Calculated properties

ordered Ga0.75Al0.25As0.75Sb0.25 (#160), strained +1.2% in shear between [0001] and [1-100]
functional: r2SCANh
computed E_g (direct): 0.786 eV

CaF6Sn (#149), P = 16 GPa
functional: HSE
computed E_g (direct): 8.285 eV

I6Pb2V (#12)
functional: r2SCAN+rVV10
lattice parameter a: 16.27 angstrom
cell length b: 4.335 angstrom
lattice parameter c: 10.40 angstrom
density: 5.716 g cm⁻³
average nearest-neighbor distance: 3.030 angstrom
conventional unit cell angle β: 103.6 °

CsKPdO2 (C2/m)
functional: HSE
frequency of the lowest Γ-point optical mode (negative values denote imaginary frequencies): 50.35 cm⁻¹